First-principles data

* Ca2VO3 (C2/m, no. 12), neutral O vacancy (Vac_O) (next to 3 Ca and 3 V), supercell size: 48 atoms: MS-PBEl total spin magnetic moment of the cell 0.000 μB, highest spin moment of any atom 2.522 μB
* Sc2In3GaN6 (P3m1, no. 156), substitutional Hg impurity at the In site (Hg_In) (site 1 of 3), 1 in every 9 substituted: LAK total spin magnetic moment of the cell 1 μB, highest spin moment of any atom 0.126 μB
* Rb2KCoH6 (Fm-3m, no. 225), neutral H vacancy (V_H), supercell size: 40 atoms: DFT (LDA) total spin magnetic moment of the cell 1 μB, highest spin moment of any atom 0.656 μB
* MgCd2SeTe2 (P3m1), neutral H interstitial, 36-atom cell: DFT (PBEsol) (remark: doubtful: the moment doesn't fit the electron count, so bands are partly filled on this k-mesh) total spin magnetic moment of the cell 0.778 μB, highest spin moment of any atom 0.059 μB
* Bi2Si3O9 (P63/m, no. 176), substitutional Au impurity at the Si site (Au_Si), 1 in every 6 substituted: WC total spin magnetic moment of the cell 1 μB, highest spin moment of any atom 0.309 μB
* Rb2TaSCl5 (I4mm, no. 107), neutral Ta vacancy (V_Ta), supercell size: 36 atoms: DFT (LDA) total spin magnetic moment of the cell 1 μB, highest spin moment of any atom 0.505 μB
* Rb2NiBr5 (I4mm, no. 107), substitutional Ba impurity at the Rb site (Ba_Rb), 1 in every 8 substituted: DFT (PBEsol) total spin magnetic moment of the cell 3 μB, highest spin moment of any atom 0.514 μB
* Ba2ZrTiO6 (P4mm, no. 99), substitutional Ta impurity at the Zr site (Ta_Zr), 1 in every 4 substituted: hybrid DFT (HSE06) (remark: doubtful) total spin magnetic moment of the cell 0.250 μB, highest spin moment of any atom 0.042 μB
* AlVO4 (P2/c, no. 13), neutral O vacancy (Vac_O) (next to 1 Al and 2 V), supercell size: 24 atoms: TASK total spin magnetic moment of the cell 2 μB, highest spin moment of any atom 1.031 μB
* rutile VO2 (P42/mnm), Se substituting for O, 6.25% Se: hybrid DFT (HSE06) total spin magnetic moment of the cell 6 μB, highest spin moment of any atom 1.185 μB
* AgNi2AsO6 (R3), neutral As interstitial, 40-atom cell: hybrid DFT (HSE06) (remark: doubtful: two programs disagree under PBEsol) total spin magnetic moment of the cell 13 μB
* CaSiF6 (Fm-3m), neutral Si vacancy, 32-atom cell: DFT (LDA) total spin magnetic moment of the cell 4 μB, highest spin moment of any atom 0.589 μB